DFT results

Formula & Symmetry & Case & Functional & Calculated E$_g$ [eV] & experimental value \\
\hline
Y$_2$H$_2$TeSe$_3$ & Pm, monoclinic & - & HSE06+D3 & 1.89 & - \\
InGaAlP$_3$ & Pmm2, orthorhombic & at the lattice parameters of InGaAlAs$_3$ & HSE06 & 1.69 & - \\
WVIr$_2$ & P4/mmm, tetragonal & - & HSE06 & 0.00 & - \\
2H-YCuO$_2$ & P6$_3$/mmc, hexagonal & -1.6% biaxial strain parallel to (10-10) & PBEsol & 2.51 & unstrained YCuO2 (phase not stated): optical gap = 3.5 eV \\
TiHgSe$_2$ & R3m, rhombohedral & - & PBEsol+DMFT & 0.00 & - \\
Be2SnSiAs4 & I-4 & -0.8% biaxial strain in the (110) plane & HISS & 1.61 & - \\
K$_2$Sn$_2$PSb & P3m1, trigonal & - & LDA & 0.34 & - \\
CsTlIn$_2$I$_4$ & P2/m, monoclinic & - & r2SCAN & 2.28 & - \\
RuPSe & P21/c & at 6 GPa & N12-SX & 0.93 & - \\
BaPbTi$_3$O$_8$ & Cm, monoclinic & - & HSE06 & 3.64 & - \\
NbRh & Pm-3m, cubic & - & r2SCAN & 0.00 & NbRh (phase not stated): band gap = 0 eV (a metal, no gap) \\
La$_2$Au$_3$Ga & Pmm2, orthorhombic & at the lattice parameters of Sr$_2$Au$_3$Ga & r2SCAN & 0.00 & - \\